PBE predicts that the (001) surface of tetragonal HfNi4As2 (hafnium nickel arsenide) (P4_2/mnm, No. 136) (slab thickness = 5.6 Å) has a mean distance to the nearest neighbour of 2.386 Å, a distance between the film's outermost nuclei of 4.141 Å and a shortest distance between two atoms of 2.286 Å.
LDA gives the (010) surface of monoclinic Al4PAs3 (Cm, No. 8) (slab thickness = 7.9 Å) an ionization energy of 5.77 eV.
PET-OMat-S+D3(BJ) (machine-learned potential) gives the (010) surface of In2GaAs2Sb (Cm) (4.3 Å film) a surface energy of 0.54 J/m2.
rev-vdW-DF2 gives a Ti_Sb center (site 1 of 2) in rhombohedral GeSb2Se4 (R3m, No. 160) (12.5% Ti doping) (remark: doubtful: the moment doesn't fit the electron count, so bands are partly filled on this k-mesh) a net spin moment of the cell of 0.641 μB and a largest spin moment on one atom of 0.400 μB.
PBEsol predicts that MgCd2ZnS4 (Cm) has a bulk modulus of 63 GPa.
PBEsol predicts that a Cu_Ni center in MgCu4Sn-type Ni4GdMg (1 in every 16 substituted) has a density of states within about 0.4 eV of the Fermi level of 0.811 states/eV per atom, a spin polarisation near the Fermi level of 4.32 %, a net spin moment of the cell of 27.34 μB and a largest spin moment on one atom of 6.804 μB.
r2SCAN gives a Va_Si^{0} center (site 3 of 3) in monoclinic Ni2Pd2GeSi3 (Pm, No. 6) (32-atom host supercell) a density of states within about 0.4 eV of the Fermi level of 0.258 states/eV per atom.
RPBE gives the (11-20) surface of trigonal BeZnSe2 (beryllium zinc selenide) (P3m1, No. 156) (slab thickness = 7.7 Å) (remark: doubtful: it includes the strain energy of another functional's geometry) a surface energy of 0.26 J/m2.